r²SCAN gives Ba$_{3}$Pt$_{8}$Sn (space group R3m, #160) a Re(ε) at 633 nm of 5.8 and an ε$_{2}$ at 633 nm of 22.

r²SCAN gives Al$_{5}$Ni$_{6}$Zn (space group Cmmm, #65) a Re(ε) at 633 nm of -1.5 and an ε$_{2}$ at 633 nm of 7.4.

r²SCAN predicts that rock-salt gadolinium(III) nitride has a Re(ε) at 633 nm of 7.1 and an ε$_{2}$ at 633 nm of 5.5.

r²SCAN gives Ba$_{3}$P$_{2}$Pd$_{9}$Sb (space group P$\bar{3}$m1, #164) a Re(ε) at 633 nm of 3.8 and an ε$_{2}$ at 633 nm of 8.7.

r²SCAN gives AgBa$_{2}$Ga$_{7}$ (space group P$\bar{4}$m2, #115) a Re(ε) at 633 nm of -0.55 and an ε$_{2}$ at 633 nm of 26.

r²SCAN gives PPtY (space group P$\bar{6}$m2, #187) a Re(ε) at 633 nm of 1.7 and an ε$_{2}$ at 633 nm of 13.

r²SCAN predicts that La$_{3}$Pd$_{2}$Sn$_{3}$ (space group Cmcm, #63) has a Re(ε) at 633 nm of 3.9 and an ε$_{2}$ at 633 nm of 18.

r²SCAN gives Cu$_{2}$GeSTe$_{2}$ (space group Imm2, #44) a Re(ε) at 633 nm of 4.1 and an ε$_{2}$ at 633 nm of 5.4.

r²SCAN gives LaIrPO (space group P4/nmm) a Re(ε) at 633 nm of 7.9 and an ε$_{2}$ at 633 nm of 4.8.

r²SCAN gives TaNbRhIr (space group I-4m2) a Re(ε) at 633 nm of 13 and an ε$_{2}$ at 633 nm of 24.

r²SCAN gives VMnNi6 (space group P4/mmm) a Re(ε) at 633 nm of -9.7 and an ε$_{2}$ at 633 nm of 43.

r²SCAN gives La$_{2}$Ru$_{2}$Zn$_{15}$ (space group R$\bar{3}$m, #166) a Re(ε) at 633 nm of -11 and an ε$_{2}$ at 633 nm of 24.

r2SCAN+U+rVV10 gives BrCa$_{2}$NiO$_{3}$ (space group P4/nmm, #129) a Re(ε) at 633 nm of 3.2 and an ε$_{2}$ at 633 nm of 1.3.

r²SCAN gives Au$_{4}$Sc$_{3}$Zn (space group P4/mmm, #123) a Re(ε) at 633 nm of -2.4 and an ε$_{2}$ at 633 nm of 14.

r²SCAN gives AuPtV$_{6}$ (space group Pm$\bar{3}$, #200) a Re(ε) at 633 nm of -6.1 and an ε$_{2}$ at 633 nm of 37.

r²SCAN predicts that Ag$_{2}$Se$_{2}$Sn (space group R$\bar{3}$m, #166) has a Re(ε) at 633 nm of 18 and an ε$_{2}$ at 633 nm of 12.